At the PBEsol level, Al at the Σ5 (001) twist grain boundary in fcc Cu (one solute atom per 0.64 nm²) (remark: only its sign in r2SCAN was checked against measurements) shows a Rice-Wang change in the work of separation per solute atom (negative if embrittling) (solute at its most stable site on either fracture surface) of 0.03 eV. At the RPBE level, Mo at the Σ13 (31-40)[0001] symmetric tilt grain boundary in hcp Ru (one solute atom per 0.83 nm²) (remark: only its sign in r2SCAN was checked against measurements; the host has moments that may be an artifact) shows a Rice-Wang change in the work of separation per solute atom (negative if embrittling) (solute at its most stable site on either fracture surface) of -0.01 eV.